KYS2 (10-14) (R-3m) on a MgSiAs2 (001) (I-42d) substrate by r²SCAN+rVV10 → interface separation energy 0.76 J/m², shortest nearest-neighbour distance across the interface 2.28 Å, interface dipole potential -1.47 eV
Be (0001) (P6_3/mmc) on a MgS (100) (Fm-3m) substrate by r²SCAN+rVV10 (remark: this method failed a lab check: work of separation) → interface separation energy 0.41 J/m²
Ag(001) on ZnWO4(010) (wolframite structure) by r²SCAN+rVV10 (remark: this method failed a lab check: a work of adhesion's change between two substrates) → work of interfacial separation per unit area 0.68 J/m², metal–substrate work of adhesion Wa (not exceeding 2σ_metal) 0.68 J/m², Young's contact angle 118 °
CuAu3 (110) (Pm-3m) on a GaN (110) (F-43m) substrate by r²SCAN+rVV10 (remark: this method failed a lab check: work of separation) → interface separation energy 1.88 J/m²
Ta2O5 (100) (C2/c) on a HfO2 (210) (Pca2_1) substrate by r²SCAN+rVV10 → interface separation energy 2.05 J/m², shortest nearest-neighbour distance across the interface 2.01 Å, interface dipole potential 0.64 eV
P-6m2 MoP(10-11) on P6/mmm MgB2(10-11) by r²SCAN+rVV10 → interface separation energy 3.04 J/m², shortest nearest-neighbour distance across the interface 2.11 Å, contact potential 0.95 eV
Ag (100) (Fm-3m) on a Ba2In2O5 (100) (Ima2) substrate by r²SCAN+rVV10 (remark: this method failed a lab check: work of separation) → interface separation energy 0.98 J/m²
Sb (0001) deposited on WSi2 (101) by r²SCAN+rVV10 → work of interfacial separation per unit area 0.83 J/m², Young's contact angle 0 °, interface spacing 2.14 Å
InTe (100) (Fm-3m) on a ZnSe (110) (F-43m) substrate by r²SCAN+rVV10 (remark: this method failed a lab check: work of separation) → interface separation energy 0.27 J/m²
HfO2 (010) (Pbca) on a SrO (100) (Fm-3m) substrate by r²SCAN+rVV10 → interface separation energy 1.57 J/m², shortest nearest-neighbour distance across the interface 2.01 Å, interface dipole potential 3.36 eV
Fm-3m LaSb(100) on P63/mmc Zr2InN(0001) by r²SCAN+rVV10 → interface separation energy 2.13 J/m², shortest nearest-neighbour distance across the interface 2.86 Å, contact potential -0.60 eV
Pd (111) deposited on MgGa2O4 (001) by r²SCAN+rVV10 (remark: this method failed a lab check: a work of adhesion's change between two substrates) → work of interfacial separation per unit area 1.11 J/m², metal–substrate work of adhesion Wa (not exceeding 2σ_metal) 1.11 J/m², Young's contact angle 114 °